First-principles data

formula & space group & system & theory & remark & result \\
\hline
clean wurtzite ZnO(10-10) & - & surface Zn atom (bonded to 3 O, and to N of the adsorbate; level with the adsorbate-free surface's top heavy atom; one of 2 alike) beside the adsorbed product of the step Zr(NMe2)4 → Zr(NMe2)3* + NMe2*, θ = 0.75 nm⁻² & r2SCAN on r2SCAN+rVV10 geometries & the product may have lower forms & ground-state Bader charge of Zn 1.24 e; final-state partial charge on Zn from Bader analysis, including the charge of the core hole 1.80 e; spread of the Zn 2p3/2 initial-state shifts across like atoms (highest minus lowest) 0.17 eV \\
additional zinc atom in the amorphous ZrSiO4 matrix & - & q = +2 e, averaged over the simulation cells & DFT (r2SCAN) & a learned potential made the glass & QTAIM charge of Zn at the transition state of migration 1.35 e; N↑ − N↓ at the saddle point of migration 0.0 μB; d_NN(Zn) at the migration transition state 1.91 angstrom; transition-state strain energy of the glass matrix for migration 2.63 eV \\
HfB2 & P6/mmm & Zn migration by the vacancy mechanism, on Hf's site, paired with a vacancy of Hf & DFT (r2SCAN) & - & net Bader charge of the Zn atom in the transition state 0.51 e; magnetic moment of Zn at the transition state 0 μB; saddle-point relaxation volume 1.8 Å³; shortest Zn–B separation in the transition-state geometry 2.23 angstrom; shortest Zn–Hf separation in the transition-state geometry 2.66 angstrom \\